Computed values

Formula	Symmetry	System	Theory	Remark	Result
tetragonal PICl6	P-421m	under 2 GPa pressure	TASK	-	589 nm reflectivity 9.928 %; RI at 589 nm 1.920; Im(ñ) at 589 nm 0.000; RI at 193 nm 1.287; Im(ñ) at 193 nm 0.419
orthorhombic Mn5Co6Ge	Immm	-1% axial strain in the [001] direction	r²SCAN	-	total magnetic moment per atom 1.75 μ_B/atom
tetragonal Rb2FeF5	P4/mmm	-	PBEsol	-	formation energy from the elements -2.56 eV atom⁻¹
MgZrTe2	P63/mmc	-	r²SCAN	-	ρ 6.077 g/cm3; average distance from each atom to its closest neighbor 2.928 Å; lattice parameter a 4.065 Å; unit-cell edge length c 14.16 Å; average nearest-neighbor distance at the 6-coordinate Te site 2.940 Å
tetragonal MgScAlTe4	I-4	-1% axial strain in the [110] direction	HSE06	-	unit-cell edge length c 12.68 Å; ρ 4.159 g/cm3; average distance from each atom to its closest neighbor 2.678 Å; shortest Sc–X distance (X in the first shell) 2.798 Å; largest Sc–ligand distance in the first coordination shell 2.801 Å; average strain perpendicular to the loading direction 0.275 %
tetragonal CrPt2In	P4/mmm	(001) biaxial strain, ε = -2.4%	SCAN	-	maximum local spin moment 3.660 Bohr magnetons
tetragonal Ti5Co4Al	P4/mmm	-	EAM (force field)	doubtful: it relaxed to a cell whose proportions differ from the given one's by over 8%	lowest zone-center optical phonon frequency (negative if imaginary) 59.70 cm^-1
orthorhombic RhRu5	Cmmm	-	HSE06	-	formation energy from the elements 0.11 eV atom⁻¹
trigonal SiBi4Se7	P-3m1	-	rVV10	doubtful: the gap is so narrow that the bands may be inverted	electron effective mass m* 0.13 m0
Cd4Te2SSe	Cm	-	r²SCAN	-	mean atomic volume 31.1 A^3/atom
PbZn4SSe4	I-4m2	-	r²SCAN	-	electron effective mass m* 0.60 m0
C14H12O8S4	P-1	+1% uniaxial strain along [001], other dimensions held	r²SCAN+D4	-	electron effective mass m* 3.19 m0
hexagonal Hf2S (dihafnium sulfide)	P63/mmc	-1.6% axial strain in the [1-100] direction	WC	-	calculated VBM–CBM gap 0.00 eV
monoclinic Sc8Cd3Ag	C2/m	-	mBEEF	-	calculated VBM–CBM gap 0.00 eV
rhombohedral CTe2 (carbon ditelluride)	R-3c	under 1 GPa pressure	HSE06+D3	-	mean atomic volume 32.5 A^3/atom
LiNbO3-type zinc metagermanate	R3c	under 1.5 GPa pressure	LDA	-	calculated direct gap E_g,dir 1.828 eV